First-principles data

Calculations on an O atom (of a hydroxyl; neighbours In at 2.17 Å (which has 6 O), In at 2.17 Å (6 O); H at 0.973 Å; 0.97 Å from the defect) at interstitial H (charge +1; as a hydroxyl; nearest metals In at 2.4 Å, In at 2.6 Å, Ga at 2.9 Å, Ga at 3.0 Å and Zn at 3.2 Å) in InGaZnO4 (amorphous, low density, 5.24 g/cm³) with r2SCAN (remark: such values missed their lab check; a learned potential made the glass) yield a quadrupole coupling C_Q of ¹⁷O of -5.73 MHz and a field-gradient asymmetry η of 0.68.